Simulation summary

compound & system & functional & remark & Δγ_GB (specific resistance change from the clean GB) [fΩ m²] & specific resistance [fΩ m²] & average reflection probability R [%] & Landauer conductance per unit cross-sectional area [×10¹⁵ S/m²] \\
\hline
phosphorus at a coherent Σ3 (111)[1-10] twin boundary in face-centered cubic rhodium & substituting for Rh, 3.2 solute atoms per nm² & LAK + Landauer transport & the same calculation in r2SCAN missed its lab check on pure metals' clean boundaries; may not be converged & 0.222 & 0.290 & 39.3 & 1.357 \\
S at the Σ17 (410)[001] symmetric tilt grain boundary in fcc Cu & substituting for Cu, 3.79 solute atoms per nm² & r²SCAN + Landauer transport & this method missed its lab check on pure metals' clean boundaries; may not be converged & 0.515 & 0.644 & 42.3 & 0.6560 \\